According to GAM, orthorhombic BaO3Zn2 (#71) has a ΔEf of -1.56 eV/atom.
At the HSE06 hybrid DFT level, orthorhombic CoTi3 (#44) (remark: doubtful: it includes the strain energy of another functional's geometry) shows a ΔEf of -0.02 eV/atom.
At the rVV10 level, an atomically thin sheet of monoclinic SeTeZr (#11) (layer number N = 1) shows a ΔEf of -0.96 eV/atom.
At the PET-OMat-S (machine-learned potential) level, Ag3Cu (R-3m) shows a ΔEf of 0.07 eV/atom.
According to GAM, an atomically thin sheet of monoclinic AlGaSe3 (#12) (layer number N = 1) (remark: doubtful: it includes the strain energy of another functional's geometry) has a ΔEf of -0.28 eV/atom.
At the rVV10 level, an atomically thin sheet of rhombohedral Te2Zr (#166) (layer number N = 1) shows a ΔEf of -0.71 eV/atom.
At the HSE06 hybrid DFT level, RbLaSe2 (R-3m) shows a ΔEf of -2.02 eV/atom.
At the vdW-DF3-opt2 level, NaCl-type HRu (remark: doubtful: it includes the strain energy of another functional's geometry) shows a ΔEf of 0.13 eV/atom.
At the SCAN+rVV10 level, tetragonal HfSiTa (#129) shows a ΔEf of -0.66 eV/atom.
At the DFT (PBEsol) level, orthorhombic HfN8O4Zr7 (#44) (remark: doubtful: it relaxed to a cell whose proportions differ from the given one's by over 8%) shows a ΔEf of -2.19 eV/atom.
At the DFT (PBEsol) level, tetragonal C5Ta3TiV (#107) shows a ΔEf of -0.70 eV/atom.
At the DFT (PBEsol) level, trigonal Br6Cs2MnSr (#164) shows a ΔEf of -1.72 eV/atom.